DFT results

Crystal	Symmetry	System	Theory	Largest shift of a host atom [Å]
ordered Hf$_{0.5}$Zr$_{0.5}$O$_{2}$	P-4m2, #115	neutral Zr self-interstitial (Zr$_\text{i}$), 24-atom cell	DFT (PBEsol)	0.209
Sc$_{2}$PBr$_{3}$	P4/mmm, #123	neutral H interstitial (H$_\text{i}$), 24-atom cell	DFT (PBE)	0.142